Relaxed structures from a DFT study of Rh on Ga's site in GaAlSb2 (P-4m2)

They can include metastable forms and reference structures, such as a clean host or a free molecule. Learned potentials proposed many of the starting structures, and made any amorphous part.

A periodic cell (Al12Ga11RhSb24, atomic moments summing to 1.2 μB), relaxed in r2SCAN+rVV10:
48
Lattice="-4.3383 -8.6766 -6.1288 4.3383 -8.6766 6.1288 -8.6766 4.3383 6.1288" pbc="T T T"
Al -6.516 -6.528 -3.067
Sb -2.179 -13.048 -1.543
Sb -6.516 -8.689 -1.517
Sb -2.162 -8.69 -1.527
Sb -6.499 -4.346 -1.537
Sb -2.178 -4.331 -1.545
Ga -4.335 -8.684 -0.008
Ga -8.685 -4.353 -0.03
Ga -4.337 -4.341 -0.006
Sb -0.007 -15.298 1.521
Sb -4.336 -10.862 1.507
Sb 0.009 -10.883 1.51
Sb -8.674 -6.513 1.516
Sb -4.341 -6.518 1.512
Sb 0.001 -6.499 1.511
Sb -8.672 -2.184 1.508
Sb -4.339 -2.17 1.514
Sb -0.001 -2.095 1.52
Al -2.166 -10.865 3.045
Al -6.5 -10.878 3.054
Al -10.842 -6.519 3.058
Al -6.509 -6.52 3.058
Al -2.171 -6.52 3.051
Al -10.839 -2.186 3.051
Al -6.509 -2.175 3.053
Al -2.174 -2.175 3.064
Sb -6.569 -13.022 4.649
Sb -6.509 -8.703 4.588
Sb -2.166 -8.695 4.583
Sb -2.167 -4.357 4.591
Sb -6.502 -4.347 4.592
Sb -6.503 0.003 4.591
Sb 2.241 -8.686 4.657
Ga -8.682 -8.753 6.103
Ga -4.336 -8.695 6.11
Ga 0.016 -8.691 6.1
Ga -4.332 -4.353 6.122
Ga 0 -4.357 6.12
Ga -8.672 -4.349 6.112
Ga -8.678 0.041 6.1
Ga -4.345 -0.012 6.136
Rh -8.669 4.321 6.136
Sb -4.334 -6.525 7.639
Sb -0.004 -6.523 7.642
Sb -4.336 -2.191 7.647
Al -6.5 -6.499 9.18
Al -2.169 -6.498 9.186
Al -6.507 -2.202 9.181

A periodic cell (Al12Ga11RhSb24, charge +2), relaxed in r2SCAN+rVV10:
48
Lattice="-4.3383 -8.6766 -6.1288 4.3383 -8.6766 6.1288 -8.6766 4.3383 6.1288" pbc="T T T"
Rh -4.318 -8.687 -6.001
Al -6.528 -6.524 -3.068
Sb -2.171 -13.004 -1.506
Sb -6.488 -8.688 -1.53
Sb -2.179 -8.696 -1.524
Sb -2.204 -4.361 -1.541
Sb -6.537 -4.348 -1.522
Ga -4.339 -12.992 0.013
Ga -4.337 -8.681 0.01
Ga -8.712 -4.354 0.028
Ga -4.362 -4.355 0
Sb -0.008 -2.223 1.441
Sb -0.026 -15.167 1.456
Sb -8.664 -6.53 1.521
Sb -4.319 -6.516 1.521
Sb -8.672 -2.165 1.517
Sb -4.333 -2.18 1.515
Sb -4.343 -10.849 1.552
Sb 0.019 -10.819 1.576
Sb 0.03 -6.544 1.566
Al -10.845 -6.506 3.026
Al -10.85 -2.209 3.023
Al -6.503 -2.194 3.044
Al -2.173 -2.168 3.046
Al -2.169 -10.855 3.077
Al -6.533 -10.832 3.072
Al -6.486 -6.503 3.05
Al -2.157 -6.506 3.066
Sb -6.464 -8.669 4.605
Sb -2.111 -8.678 4.602
Sb -6.499 -4.345 4.596
Sb -2.145 -4.337 4.594
Sb -6.499 -0.022 4.586
Sb -6.648 -13.015 4.69
Sb 2.325 -8.672 4.723
Ga -4.286 -8.682 6.121
Ga -8.644 -8.601 6.077
Ga -8.666 -4.343 6.1
Ga -4.325 -4.331 6.105
Ga -8.68 -0.098 6.053
Ga -4.332 -0.002 6.107
Ga 0.037 -8.664 6.185
Sb -4.332 -6.497 7.627
Sb -4.324 -2.175 7.633
Sb -0.026 -6.469 7.683
Al -6.454 -6.519 9.207
Al -2.219 -6.522 9.204
Al -6.447 -2.15 9.207

A periodic cell (Al12Ga11RhSb24, charge -2), relaxed in r2SCAN+rVV10:
48
Lattice="-4.3383 -8.6766 -6.1288 4.3383 -8.6766 6.1288 -8.6766 4.3383 6.1288" pbc="T T T"
Al -2.179 -10.874 -3.052
Al -6.482 -6.532 -3.078
Al -2.171 -6.499 -3.062
Sb -2.171 -13.083 -1.559
Sb -6.445 -4.339 -1.552
Sb -6.538 -8.685 -1.508
Sb -2.141 -8.683 -1.538
Sb -2.139 -4.304 -1.537
Ga -8.651 -4.33 -0.084
Ga -0.032 -13.211 0.023
Ga -8.686 -8.687 0.045
Ga -4.326 -8.675 -0.03
Ga -4.302 -4.322 -0.005
Ga 0.01 -4.183 0.037
Sb 0.017 -15.451 1.532
Sb -4.329 -10.862 1.468
Sb 0.009 -10.923 1.471
Sb -8.689 -6.48 1.513
Sb -4.354 -6.513 1.51
Sb -0.02 -6.462 1.473
Sb -8.674 -2.185 1.512
Sb -4.331 -2.152 1.518
Sb 0.003 -1.958 1.564
Al -6.463 -10.909 3.05
Al -2.16 -10.864 3.024
Al 2.119 -6.593 3.049
Al -2.179 -6.531 3.046
Al 2.141 -10.807 3.054
Al -6.532 -6.526 3.066
Al -2.156 -2.184 3.081
Al -6.507 -2.142 3.061
Sb -6.545 -8.719 4.589
Sb -2.219 -8.704 4.58
Sb 2.218 -8.694 4.646
Sb -2.181 -4.374 4.601
Sb -6.505 -4.335 4.59
Sb -6.5 0.034 4.61
Sb -6.536 -12.999 4.66
Ga 0.003 -8.706 6.035
Ga -4.378 -8.688 6.12
Ga -8.677 -4.352 6.125
Ga -4.341 -4.359 6.142
Ga 0.012 -4.393 6.114
Sb 0.011 -6.561 7.632
Sb -4.335 -6.527 7.672
Sb -4.343 -2.198 7.678
Al -2.134 -6.446 9.202
Rh -4.336 -4.378 12.176

A periodic cell (Al12Ga11RhSb24, charge -2, atomic moments summing to 1.3 μB), relaxed in r2SCAN+rVV10:
48
Lattice="-4.3383 -8.6766 -6.1288 4.3383 -8.6766 6.1288 -8.6766 4.3383 6.1288" pbc="T T T"
Al -2.22 -10.857 -3.117
Al -6.461 -6.501 -3.12
Al -2.229 -6.492 -3.109
Sb -6.513 -8.672 -1.555
Sb -2.169 -8.676 -1.571
Sb -6.422 -4.332 -1.559
Sb -2.185 -13.021 -1.549
Sb -2.113 -4.333 -1.543
Ga -8.648 -8.692 0.033
Ga -4.331 -8.673 -0.032
Ga -0.021 -8.68 -0.012
Ga -8.566 -4.331 -0.026
Ga -4.277 -4.32 -0.02
Ga 0.023 -4.286 0.048
Ga -0.059 -13.078 0.052
Sb -0.007 -15.344 1.418
Sb 0.006 -2.021 1.413
Sb -0.004 -10.852 1.515
Sb -4.35 -10.842 1.496
Sb -8.661 -6.496 1.528
Sb -4.34 -6.504 1.505
Sb 0.001 -6.508 1.517
Sb -8.673 -2.179 1.542
Sb -4.338 -2.158 1.516
Al -2.181 -10.834 3.048
Al -2.116 -2.166 3.014
Al -6.474 -10.888 3.117
Al 2.139 -10.794 3.109
Al 2.141 -6.57 3.114
Al -6.503 -6.521 3.08
Al -2.178 -6.511 3.06
Al -6.497 -2.157 3.078
Sb -6.561 -8.685 4.628
Sb -2.272 -8.675 4.601
Sb -6.505 -4.337 4.611
Sb -2.185 -4.331 4.587
Sb -6.482 0.005 4.627
Sb -6.426 -13.011 4.697
Sb 2.13 -8.687 4.711
Ga -0.085 -8.68 6.086
Ga -0.009 -4.358 6.116
Ga -4.406 -8.669 6.17
Ga -4.335 -4.343 6.156
Sb -0.011 -6.524 7.645
Sb -4.339 -6.497 7.709
Sb -4.333 -2.188 7.707
Al -2.136 -6.459 9.249
Rh -4.314 -4.341 12.075

A periodic cell (Al12Ga11RhSb24, charge -4), relaxed in r2SCAN+rVV10:
48
Lattice="-4.3383 -8.6766 -6.1288 4.3383 -8.6766 6.1288 -8.6766 4.3383 6.1288" pbc="T T T"
Al -2.244 -10.909 -3.091
Al -6.431 -6.454 -3.123
Al -2.252 -6.423 -3.068
Sb -6.513 -8.658 -1.588
Sb -2.168 -8.668 -1.618
Sb -2.175 -13.075 -1.544
Sb -6.471 -4.299 -1.536
Sb -2.118 -4.285 -1.505
Ga -4.323 -8.671 -0.061
Ga -8.701 -4.303 -0.082
Ga -0.039 -8.677 -0.05
Ga -4.305 -4.294 -0.009
Ga -0.084 -13.086 0.107
Ga -0.001 -4.295 0.117
Sb 0.022 -15.325 1.442
Sb 0.018 -2.054 1.444
Sb -4.369 -10.841 1.469
Sb -0.037 -10.828 1.478
Sb -8.711 -6.482 1.5
Sb -4.368 -6.505 1.495
Sb -0.041 -6.545 1.506
Sb -8.716 -2.17 1.539
Sb -4.321 -2.126 1.509
Al -2.198 -10.82 3.035
Al -2.097 -2.192 3.021
Al -6.507 -2.127 3.045
Al -6.497 -10.902 3.095
Al 2.1 -10.783 3.082
Al 2.107 -6.614 3.082
Al -6.547 -6.533 3.055
Al -2.209 -6.535 3.063
Sb -6.607 -8.693 4.613
Sb -2.246 -8.684 4.614
Sb -2.205 -4.354 4.598
Sb -6.509 -4.329 4.577
Sb -6.534 0.022 4.617
Sb -6.593 -13.015 4.663
Sb 2.334 -8.704 4.651
Ga 0.069 -8.685 5.987
Ga -4.421 -8.677 6.133
Ga -0.004 -4.385 6.111
Ga -4.331 0.001 6.115
Ga -4.356 -4.359 6.166
Sb 0.021 -6.559 7.622
Sb -4.362 -6.529 7.699
Sb -4.36 -2.166 7.673
Al -2.125 -6.447 9.212
Rh -4.306 -4.353 12.231

A periodic cell (Al12Ga11RhSb24, charge -3, atomic moments summing to 0.7 μB), relaxed in r2SCAN+rVV10:
48
Lattice="-4.3383 -8.6766 -6.1288 4.3383 -8.6766 6.1288 -8.6766 4.3383 6.1288" pbc="T T T"
Al -2.204 -10.893 -3.064
Al -6.451 -6.484 -3.092
Al -2.211 -6.458 -3.057
Sb -6.515 -8.672 -1.552
Sb -2.145 -8.675 -1.571
Sb -2.161 -13.078 -1.542
Sb -6.46 -4.317 -1.532
Sb -2.119 -4.295 -1.516
Ga -8.673 -4.318 -0.067
Ga -8.666 -8.683 0.011
Ga -4.319 -8.678 -0.042
Ga -0.013 -8.683 -0.014
Ga -4.298 -4.312 -0.007
Ga -0.044 -13.151 0.076
Ga 0.015 -4.224 0.084
Sb 0.022 -15.381 1.5
Sb -4.346 -10.856 1.475
Sb -0.006 -10.88 1.48
Sb -8.692 -6.488 1.512
Sb -4.351 -6.513 1.504
Sb -0.018 -6.494 1.486
Sb -8.694 -2.176 1.533
Sb -4.32 -2.145 1.517
Sb 0.026 -1.995 1.504
Al -2.174 -10.847 3.033
Al -2.114 -2.189 3.047
Al -6.478 -10.912 3.077
Al 2.13 -10.799 3.068
Al 2.123 -6.596 3.067
Al -6.53 -6.535 3.063
Al -2.181 -6.53 3.052
Al -6.502 -2.143 3.056
Sb -6.568 -8.71 4.604
Sb -2.229 -8.694 4.592
Sb 2.258 -8.698 4.639
Sb -2.182 -4.363 4.599
Sb -6.504 -4.338 4.587
Sb -6.51 0.02 4.613
Sb -6.546 -13.023 4.654
Ga 0.03 -8.703 6.015
Ga -4.392 -8.684 6.128
Ga 0.011 -4.393 6.118
Ga -4.34 -4.361 6.15
Sb 0.026 -6.567 7.627
Sb -4.34 -6.528 7.682
Sb -4.344 -2.183 7.673
Al -2.119 -6.458 9.201
Rh -4.322 -4.351 12.179

A periodic cell (Al12Ga11RhSb24, charge -1, atomic moments summing to 0.6 μB), relaxed in r2SCAN+rVV10:
48
Lattice="-4.3383 -8.6766 -6.1288 4.3383 -8.6766 6.1288 -8.6766 4.3383 6.1288" pbc="T T T"
Al -6.492 -6.545 -3.111
Sb -2.195 -13.034 -1.566
Sb -6.409 -4.351 -1.582
Sb -2.139 -4.337 -1.573
Sb -6.524 -8.687 -1.523
Sb -2.16 -8.684 -1.541
Ga -0.046 -13.125 -0.004
Ga -4.333 -8.68 -0.02
Ga -8.543 -4.352 -0.04
Ga -4.283 -4.332 -0.022
Ga -8.66 -8.697 0.051
Sb -0.011 -15.404 1.441
Sb -4.348 -10.858 1.493
Sb 0.002 -10.885 1.504
Sb -8.655 -6.499 1.529
Sb -4.342 -6.509 1.503
Sb -0.004 -6.475 1.498
Sb -8.652 -2.191 1.521
Sb -4.345 -2.163 1.51
Sb 0.005 -1.981 1.459
Al -2.177 -10.848 3.035
Al -10.865 -6.505 3.027
Al -2.177 -6.512 3.046
Al -10.867 -2.197 3.011
Al -2.145 -2.157 3.029
Al -6.474 -10.898 3.101
Al 2.148 -10.798 3.086
Al 2.137 -6.568 3.083
Al -6.5 -6.521 3.079
Al -6.496 -2.165 3.079
Sb -6.539 -8.698 4.614
Sb -2.265 -8.682 4.585
Sb -6.497 -4.341 4.611
Sb -2.179 -4.339 4.575
Sb -6.473 0.012 4.619
Sb -6.431 -13.001 4.728
Sb 2.101 -8.675 4.715
Ga -0.11 -8.684 6.094
Ga -0.011 -4.359 6.108
Ga -8.681 -4.341 6.118
Ga -4.325 -4.344 6.143
Ga -8.662 0.092 6.118
Ga -4.391 -8.676 6.16
Sb -0.026 -6.519 7.645
Sb -4.333 -6.499 7.695
Sb -4.332 -2.201 7.703
Al -2.15 -6.455 9.247
Rh -4.336 -4.356 12.073

A periodic cell (Al12Ga11RhSb24, charge -1, atomic moments summing to 1.9 μB), relaxed in r2SCAN+rVV10:
48
Lattice="-4.3383 -8.6766 -6.1288 4.3383 -8.6766 6.1288 -8.6766 4.3383 6.1288" pbc="T T T"
Rh -4.326 -8.689 -6.092
Al -2.191 -10.879 -3.089
Al -6.488 -6.505 -3.086
Al -2.193 -6.499 -3.085
Sb -2.17 -8.69 -1.561
Sb -2.167 -13.043 -1.535
Sb -6.502 -8.687 -1.549
Sb -6.509 -4.344 -1.53
Sb -2.158 -4.338 -1.533
Ga -0.008 -13.035 0.01
Ga -4.33 -8.687 -0.017
Ga -8.704 -4.349 -0.032
Ga -4.332 -4.336 -0.012
Ga 0.003 -4.347 0.01
Sb 0 -15.228 1.485
Sb -4.341 -10.859 1.507
Sb 0.003 -10.851 1.517
Sb -8.678 -6.516 1.511
Sb -4.337 -6.516 1.507
Sb 0.005 -6.533 1.517
Sb -8.684 -2.187 1.515
Sb -4.332 -2.169 1.512
Sb 0.001 -2.155 1.481
Al -6.506 -2.175 3.047
Al -2.147 -2.192 3.045
Al -6.501 -10.882 3.073
Al -2.171 -10.858 3.054
Al 2.168 -10.834 3.071
Al 2.17 -6.553 3.074
Al -6.508 -6.524 3.054
Al -2.17 -6.526 3.056
Sb -6.582 -13.028 4.644
Sb -6.518 -8.694 4.593
Sb -2.173 -8.693 4.596
Sb -2.176 -4.358 4.595
Sb -6.502 -4.348 4.588
Sb -6.512 -0.01 4.59
Sb 2.265 -8.697 4.65
Ga -4.345 -8.693 6.122
Ga 0.037 -8.69 6.086
Ga -8.684 -4.353 6.104
Ga -4.338 -4.354 6.135
Ga 0.001 -4.362 6.121
Ga -4.335 -0.011 6.114
Sb 0.002 -6.531 7.643
Sb -4.336 -2.179 7.649
Sb -4.338 -6.526 7.652
Al -2.162 -6.496 9.2

A periodic cell (Al12Ga11RhSb24, charge +1, atomic moments summing to 0.6 μB), relaxed in r2SCAN+rVV10:
48
Lattice="-4.3383 -8.6766 -6.1288 4.3383 -8.6766 6.1288 -8.6766 4.3383 6.1288" pbc="T T T"
Al -6.499 -6.527 -3.071
Sb -2.166 -13.045 -1.511
Sb -6.499 -8.679 -1.516
Sb -2.167 -8.684 -1.501
Sb -6.549 -4.349 -1.522
Sb -2.203 -4.309 -1.521
Ga -4.332 -13.009 0.009
Ga -4.342 -8.678 0.02
Ga -8.749 -4.351 0.011
Ga -4.373 -4.335 0.007
Rh -0.072 -0.006 0.057
Sb 0.052 -15.245 1.515
Sb -4.354 -10.859 1.546
Sb -0.005 -10.864 1.522
Sb -8.673 -6.519 1.523
Sb -4.331 -6.506 1.523
Sb -0.005 -6.493 1.511
Sb -8.671 -2.164 1.512
Sb -4.319 -2.158 1.517
Sb 0.062 -2.121 1.514
Al -6.5 -2.172 3.041
Al -2.172 -10.863 3.064
Al -6.55 -10.848 3.065
Al -10.813 -6.517 3.094
Al -6.501 -6.5 3.051
Al -2.161 -6.503 3.059
Al -10.812 -2.171 3.088
Al -2.15 -2.152 3.052
Sb -6.489 -8.678 4.586
Sb -2.124 -8.683 4.584
Sb 2.265 -8.664 4.589
Sb -6.504 -4.335 4.586
Sb -2.143 -4.334 4.587
Sb -6.515 -0.001 4.585
Sb -6.677 -13.013 4.696
Ga -8.653 -8.705 6.097
Ga -4.302 -8.691 6.094
Ga 0.049 -8.664 6.136
Ga -8.664 -4.337 6.115
Ga -4.329 -4.328 6.097
Ga -8.686 0.025 6.09
Ga -4.346 0.008 6.111
Sb -4.342 -6.508 7.605
Sb -4.343 -2.169 7.621
Sb -0.011 -6.487 7.676
Al -6.499 -6.516 9.154
Al -2.219 -6.507 9.191
Al -6.505 -2.151 9.152

A periodic cell (Al12Ga11RhSb24), relaxed in r2SCAN+rVV10:
48
Lattice="-4.3383 -8.6766 -6.1288 4.3383 -8.6766 6.1288 -8.6766 4.3383 6.1288" pbc="T T T"
Al -2.21 -10.817 -3.052
Al -2.195 -6.489 -3.061
Al -6.541 -6.474 -2.994
Sb -2.142 -13.016 -1.538
Sb -6.541 -8.656 -1.487
Sb -2.137 -8.649 -1.51
Sb -6.572 -4.288 -1.482
Sb -2.21 -4.314 -1.502
Ga -4.297 -13.016 -0.002
Ga -4.327 -8.627 -0.022
Rh -12.822 -4.338 0.045
Ga -8.815 -4.311 -0.021
Ga -4.382 -4.303 0.038
Ga -0.027 -4.225 0.022
Sb 0.06 -10.88 1.528
Sb -4.276 -10.811 1.466
Sb -8.732 -6.478 1.516
Sb -4.346 -6.492 1.539
Sb 0.04 -6.468 1.539
Sb -8.721 -2.142 1.504
Sb -0.076 -15.31 1.577
Sb -4.355 -2.131 1.551
Sb -0.105 -2.024 1.595
Al -6.461 -10.797 2.941
Al -2.129 -10.847 3.045
Al -6.545 -6.492 3.052
Al -2.148 -6.508 3.058
Al -6.556 -2.131 3.052
Al -2.231 -2.18 3.151
Sb -6.611 -12.975 4.436
Sb -6.485 -8.691 4.565
Sb -2.052 -8.685 4.586
Sb -2.154 -4.371 4.631
Sb -6.509 -4.315 4.582
Sb -6.555 0.057 4.583
Sb 2.463 -8.687 4.678
Ga -8.645 -8.781 6.127
Ga -4.28 -8.696 6.057
Ga 0.183 -8.681 6.101
Ga -8.648 -4.325 6.142
Ga -4.341 -4.343 6.117
Ga -4.395 0.033 6.124
Sb -4.33 -6.54 7.593
Sb 0.047 -6.516 7.628
Sb -4.333 -2.152 7.605
Al -2.151 -6.509 9.094
Al -6.439 -6.511 9.193
Al -6.444 -2.18 9.205

A periodic cell (Al12Ga11RhSb24, charge -1, atomic moments summing to 0.6 μB), relaxed in r2SCAN+rVV10:
48
Lattice="-4.3383 -8.6766 -6.1288 4.3383 -8.6766 6.1288 -8.6766 4.3383 6.1288" pbc="T T T"
Al -6.491 -6.503 -3.059
Al -2.136 -10.857 -3.011
Al -2.14 -6.475 -3.019
Sb -2.175 -13.07 -1.54
Sb -6.532 -8.662 -1.504
Sb -2.153 -8.668 -1.507
Sb -6.523 -4.323 -1.518
Sb -2.175 -4.269 -1.526
Ga -8.756 -4.326 -0.05
Ga -0.018 -13.177 0.005
Ga -8.701 -8.656 0.014
Ga -4.343 -8.672 0.002
Ga -4.345 -4.311 0.005
Ga -0.005 -4.166 0.01
Sb -4.357 -10.857 1.513
Sb -0.02 -10.91 1.462
Sb -8.682 -6.479 1.522
Sb -4.35 -6.498 1.519
Sb -0.033 -6.431 1.457
Sb -8.676 -2.168 1.516
Sb -4.319 -2.132 1.515
Sb 0.048 -15.363 1.582
Sb 0.062 -1.982 1.586
Al -2.171 -10.856 3.04
Al -2.171 -6.502 3.046
Al 2.116 -6.519 2.997
Al -6.5 -2.14 3.05
Al -6.525 -10.9 3.068
Al -6.522 -6.511 3.065
Al -2.145 -2.144 3.071
Sb 2.193 -8.664 4.525
Sb -6.531 -8.705 4.585
Sb -2.177 -8.681 4.575
Sb -6.51 -4.324 4.587
Sb -2.167 -4.339 4.59
Sb -6.52 0.037 4.591
Sb -6.684 -13.013 4.697
Ga -4.348 -8.687 6.1
Ga 0.035 -8.669 6.06
Rh 4.191 -8.676 6.13
Ga 0.003 -4.357 6.124
Ga -8.674 -4.328 6.129
Ga -4.338 -4.339 6.118
Sb -4.339 -6.517 7.633
Sb 0.007 -6.523 7.647
Sb -4.354 -2.169 7.638
Al -6.545 -6.486 9.129
Al -2.168 -6.451 9.194

A periodic cell (Al12Ga11RhSb24, charge -2, atomic moments summing to 1.3 μB), relaxed in r2SCAN+rVV10:
48
Lattice="-4.3383 -8.6766 -6.1288 4.3383 -8.6766 6.1288 -8.6766 4.3383 6.1288" pbc="T T T"
Al -2.242 -10.835 -3.084
Al -6.505 -6.429 -3.053
Al -2.24 -6.44 -3.081
Sb -2.159 -8.634 -1.564
Sb -2.159 -13.011 -1.546
Sb -6.53 -8.632 -1.545
Sb -6.51 -4.27 -1.502
Sb -2.16 -4.291 -1.515
Ga -0.013 -8.654 -0.003
Ga -8.695 -8.645 -0.005
Ga -4.333 -8.634 -0.045
Rh -12.86 -4.31 -0.005
Ga -8.727 -4.289 -0.042
Ga -4.33 -4.285 0.01
Ga -0.021 -13.062 0.054
Ga -0.01 -4.251 0.061
Sb -0.056 -15.271 1.513
Sb -4.317 -10.805 1.466
Sb 0.021 -10.831 1.52
Sb -8.723 -6.462 1.507
Sb -4.355 -6.482 1.514
Sb 0.009 -6.483 1.525
Sb -8.724 -2.137 1.52
Sb -4.351 -2.112 1.525
Sb -0.062 -2.033 1.507
Al -6.467 -10.831 3.019
Al -2.164 -10.809 3.047
Al 2.177 -10.779 3.092
Al -6.546 -6.491 3.053
Al -2.176 -6.492 3.059
Al 2.172 -6.55 3.099
Al -2.175 -2.162 3.079
Al -6.539 -2.115 3.051
Sb -6.517 -12.982 4.522
Sb -6.545 -8.669 4.586
Sb -2.161 -8.655 4.599
Sb -6.522 -4.304 4.582
Sb -2.196 -4.332 4.615
Sb -6.536 0.056 4.598
Sb 2.367 -8.671 4.694
Ga 0.098 -8.664 6.041
Ga -4.358 -8.662 6.098
Ga -4.363 -4.327 6.145
Ga 0.008 -4.339 6.111
Sb -4.345 -6.509 7.648
Sb 0.026 -6.518 7.615
Sb -4.345 -2.14 7.65
Al -2.134 -6.462 9.149

A periodic cell (Al24Ga23RhSb48, charge -1, atomic moments summing to 0.7 μB), relaxed in r2SCAN+rVV10:
96
Lattice="8.6766 0 -12.2576 4.3383 13.0149 -6.1288 8.6766 4.3383 12.2576" pbc="T T T"
Sb 10.866 8.715 -13.839
Sb 10.844 13.028 -13.808
Sb 15.182 13.013 -13.814
Ga 8.695 8.694 -12.281
Ga 13.017 8.681 -12.286
Ga 8.684 13.01 -12.258
Ga 13.016 13.007 -12.285
Ga 8.651 4.296 -12.22
Sb 8.663 2.018 -10.874
Sb 8.678 6.513 -10.757
Sb 13.009 6.514 -10.753
Sb 8.675 10.85 -10.733
Sb 13.025 10.843 -10.743
Sb 17.359 15.184 -10.732
Al 10.784 2.15 -9.268
Al 6.515 6.492 -9.193
Al 10.839 6.498 -9.208
Al 10.858 10.831 -9.203
Al 15.192 10.832 -9.19
Al 15.175 15.174 -9.209
Al 6.531 10.87 -9.141
Sb 6.495 4.308 -7.661
Sb 10.839 4.316 -7.687
Sb 6.506 8.659 -7.66
Sb 10.846 8.665 -7.653
Sb 10.945 13.012 -7.673
Sb 15.225 13.01 -7.655
Sb 15.186 8.668 -7.634
Sb 6.613 12.948 -7.481
Ga 8.675 4.337 -6.155
Ga 4.334 4.322 -6.103
Ga 12.994 4.328 -6.14
Ga 4.349 8.71 -6.116
Ga 8.672 8.684 -6.138
Ga 13.012 8.663 -6.118
Ga 8.827 13.014 -6.128
Ga 13.073 13.018 -6.13
Ga 17.38 13.023 -6.124
Sb 4.369 10.991 -4.795
Sb 4.306 2.143 -4.568
Sb 8.672 2.169 -4.63
Sb 4.329 6.515 -4.607
Sb 8.666 6.512 -4.624
Sb 13.013 6.492 -4.591
Sb 13.024 10.849 -4.606
Sb 8.72 10.851 -4.601
Sb 17.347 10.858 -4.589
Sb 13.011 15.189 -4.597
Sb 17.329 15.197 -4.603
Al 6.485 10.874 -3.155
Al 19.57 15.24 -3.164
Al 6.512 2.166 -3.076
Al 2.169 6.499 -3.057
Al 6.499 6.507 -3.075
Al 10.825 6.502 -3.076
Al 2.149 2.1 -2.962
Al 15.156 6.445 -2.992
Al 10.865 10.835 -3.048
Al 15.177 10.836 -3.046
Al 15.178 15.178 -3.047
Sb 6.497 8.706 -1.569
Sb 2.131 4.331 -1.506
Sb 6.456 4.338 -1.529
Sb 10.733 4.332 -1.545
Sb 10.847 8.665 -1.515
Sb 15.175 8.664 -1.512
Sb 10.852 13.016 -1.505
Sb 15.167 13.013 -1.501
Sb 15.069 4.319 -1.37
Ga 4.301 4.323 -0.001
Ga 8.606 4.334 -0.004
Ga 12.858 4.347 -0.007
Ga 8.659 8.678 -0.021
Ga 13.009 8.667 0.016
Ga 8.661 13.015 -0.009
Ga 13.006 13.036 0.047
Sb 4.344 2.165 1.533
Sb 8.658 6.513 1.519
Sb 12.991 6.505 1.539
Sb 8.679 10.845 1.517
Sb 13.008 10.845 1.54
Sb 13.008 15.208 1.592
Al 15.225 6.503 2.999
Al 6.505 2.17 3.077
Al 6.495 6.504 3.065
Al 10.829 6.511 3.076
Al 10.837 10.835 3.082
Al 10.817 15.23 3.13
Sb 6.51 4.342 4.619
Sb 10.832 4.341 4.622
Sb 10.829 8.669 4.639
Sb 10.863 13.011 4.608
Ga 8.671 4.337 6.165
Ga 8.667 8.657 6.179
Sb 8.664 6.487 7.723
Rh 8.674 4.335 12.033

A periodic cell (Al24Ga23RhSb48, charge +1, atomic moments summing to 0.6 μB), relaxed in r2SCAN+rVV10:
96
Lattice="8.6766 0 -12.2576 4.3383 13.0149 -6.1288 8.6766 4.3383 12.2576" pbc="T T T"
Sb 10.863 8.701 -13.806
Sb 10.846 13.028 -13.775
Sb 15.172 13.026 -13.776
Ga 13.007 8.686 -12.255
Rh 8.686 0.043 -12.22
Ga 13.01 13.014 -12.243
Sb 8.664 2.162 -10.759
Sb 8.682 6.527 -10.741
Sb 13.013 6.516 -10.74
Sb 8.674 10.853 -10.736
Sb 13.005 10.851 -10.724
Sb 17.35 15.186 -10.735
Al 6.5 2.18 -9.184
Al 10.829 2.181 -9.182
Al 6.507 6.5 -9.195
Al 10.845 6.51 -9.195
Al 10.837 10.838 -9.18
Al 15.178 10.84 -9.193
Al 15.182 15.176 -9.193
Sb 15.176 8.673 -7.654
Sb 15.154 13.01 -7.653
Sb 6.498 4.337 -7.635
Sb 10.832 4.355 -7.637
Sb 6.5 8.662 -7.648
Sb 10.843 8.668 -7.635
Sb 6.389 12.974 -7.624
Sb 10.794 13.013 -7.645
Ga 8.667 4.339 -6.114
Ga 13.018 4.337 -6.131
Ga 8.669 8.667 -6.128
Ga 13.024 8.664 -6.112
Ga 8.614 13.016 -6.104
Ga 12.978 13.01 -6.131
Ga 17.329 13.006 -6.143
Sb 4.319 10.905 -4.725
Sb 4.315 2.154 -4.581
Sb 8.663 2.173 -4.593
Sb 4.328 6.511 -4.593
Sb 8.676 6.511 -4.594
Sb 13.034 6.49 -4.576
Sb 8.664 10.843 -4.607
Sb 13.007 10.846 -4.607
Sb 17.347 10.843 -4.615
Sb 13.005 15.188 -4.617
Sb 17.339 15.178 -4.616
Al 6.492 2.167 -3.053
Al 6.502 6.514 -3.062
Al 10.853 6.507 -3.06
Al 10.841 10.843 -3.069
Al 15.182 10.834 -3.076
Al 6.484 10.886 -3.098
Al 19.507 10.858 -3.068
Al 10.842 15.179 -3.076
Al 15.17 15.177 -3.075
Al 19.51 15.228 -3.093
Al 15.228 6.49 -3.036
Sb 2.171 4.344 -1.516
Sb 6.516 4.344 -1.523
Sb 10.881 4.336 -1.53
Sb 15.312 4.276 -1.477
Sb 6.475 8.703 -1.548
Sb 10.845 8.681 -1.528
Sb 15.191 8.671 -1.52
Sb 10.841 13.012 -1.533
Sb 15.186 13.005 -1.538
Ga 4.348 4.342 -0.002
Ga 8.698 4.343 -0.007
Ga 13.068 4.333 0.004
Ga 8.664 8.695 -0.032
Ga 13.017 8.676 -0.009
Ga 17.354 8.704 -0.005
Ga 8.681 13.007 -0.005
Ga 13.02 13 -0.021
Ga 17.352 13.038 -0.022
Sb 4.314 2.18 1.53
Sb 8.672 6.526 1.499
Sb 13.029 6.509 1.513
Sb 8.669 10.845 1.517
Sb 13.019 10.843 1.517
Sb 13.016 15.174 1.492
Al 10.846 6.502 3.042
Al 10.845 10.819 3.048
Al 10.861 15.141 3.044
Al 6.509 6.51 3.052
Al 15.162 15.159 3.054
Sb 6.498 4.339 4.589
Sb 10.838 4.335 4.588
Sb 10.854 8.661 4.598
Sb 10.822 12.982 4.591
Ga 8.668 4.333 6.108
Ga 12.996 4.341 6.126
Ga 8.675 8.682 6.107
Ga 12.989 13.004 6.106
Ga 12.994 8.676 6.151
Sb 8.671 6.509 7.626
Al 10.795 6.513 9.21
